{"compound": "trigonal ditantalum nitride (Ta2N)", "space_group": "P-3m1", "system": "randomly distributed substitutional H on N sites, 3.0 defects per 100 lattice sites, i.e. 9% of the N sublattice", "method": "r2SCAN on PBEsol geometries", "Fermi-level DOS per atom [states/(eV atom)]": 0.40}
{"compound": "cubic ruthenium monosilicide (RuSi)", "space_group": "Pm-3m", "system": "unsupported nanowire of diameter 0.81 nm with its axis along [100], made, Ru6Si6 per period, 12 atoms in total", "method": "RPBE on rescaled r2SCAN geometries", "remark": "functionals differ widely on its moments; its moments gain little, and may vanish with more k-points", "Fermi-level DOS per atom [states/(eV atom)]": 0.986}
{"compound": "cubic tungsten (W)", "space_group": "Im-3m", "system": "nitrogen atoms inserted at random interstitial positions, c = 3.0/100 per lattice site", "method": "LDA on PBEsol geometries", "Fermi-level DOS per atom [states/(eV atom)]": 0.51}
{"compound": "tetragonal niobium arsenide (NbAs)", "space_group": "I41md", "system": "substrate-free layer, 1.77 nm thick, parallel to the (001) plane, 12-atomic-layer slab, asymmetric termination, ordered N adsorption on the Nb-terminated top side at a coverage of 8.3 × 10¹⁴ atoms/cm²", "method": "RPBE on rescaled r2SCAN geometries", "density of states at the Fermi energy per conductor atom [states/(eV atom)]": 0.391}
{"compound": "tetragonal tungsten disilicide (WSi2)", "space_group": "I4/mmm", "system": "unsupported nanowire of diameter 0.8 nm with its axis along [100], made, W4Si8 per period, 12 atoms in total", "method": "PBEsol + non-self-consistent spin-orbit coupling on rescaled r2SCAN geometries", "Fermi-level DOS per atom [states/(eV atom)]": 0.676}
{"compound": "amorphous phase of Ta30Al45C25", "system": "rapidly cooled from the liquid state", "method": "LDA on PBEsol geometries", "remark": "some light atoms bonded to each other; a learned potential made the glass", "g(E_F) [states/(eV atom)]": 0.39}
{"compound": "HfN", "space_group": "Fm-3m", "system": "randomly placed Al atoms on Hf sites, 2.9 per 100 lattice sites, or 6% of the Hf sites", "method": "LDA on PBEsol geometries", "Fermi-level DOS per atom [states/(eV atom)]": 0.30}
{"compound": "cubic molybdenum (Mo)", "space_group": "Im-3m", "system": "substrate-free layer, 0.67 nm thick, parallel to the (110) plane, 3-atomic-layer slab, ordered F adsorption on the top side at a coverage of 7.1 × 10¹⁴ atoms/cm²", "method": "PBEsol on rescaled r2SCAN geometries", "density of states at the Fermi energy per conductor atom [states/(eV atom)]": 0.688}
{"compound": "tetragonal copper dialuminide (CuAl2)", "space_group": "I4/mcm", "system": "substrate-free layer, 0.57 nm thick, parallel to the (110) plane, ordered hydrogen adsorption at 4.9 atoms/nm² on the upper face of a slab of 5 atomic planes, each side ending in Al initially 1.35 Å from the Al plane beneath", "method": "DFT (r2SCAN)", "density of states at the Fermi energy per conductor atom [states/(eV atom)]": 0.468}
{"compound": "cubic iridium (Ir)", "space_group": "Fm-3m", "system": "boron atoms inserted at random interstitial positions, c = 5.8/100 per lattice site", "method": "r2SCAN on PBEsol geometries", "Fermi-level DOS per atom [states/(eV atom)]": 0.87}
{"compound": "Nb", "space_group": "Im-3m", "system": "free-standing 1.16 nm thick (100) film, 7 atomic layers", "method": "PBEsol on rescaled r2SCAN geometries", "Fermi-level DOS per atom [states/(eV atom)]": 1.07}
{"compound": "tetragonal tantalum trialuminide (Al3Ta)", "space_group": "I4/mmm", "system": "randomly located aluminum vacancy defects (V_Al), 6.2 point defects per 100 sites of the D0₂₂ lattice, corresponding to 8% of the aluminum sites", "method": "r2SCAN on PBEsol geometries", "Fermi-level DOS per atom [states/(eV atom)]": 0.40}